## rutile IrO2
rev-vdW-DF2 results
lowest optical phonon at the zone centre (negative if imaginary): 182.9 cm⁻¹

## normal spinel Zn2SnO4
GGA-PBEsol results
lowest optical phonon at the zone centre (negative if imaginary): 106.6 cm⁻¹